Calculated properties

Calculations on Rb2LaBiSe4 (P2/m) with r2SCAN yield a formation enthalpy of -1.50 eV atom⁻¹.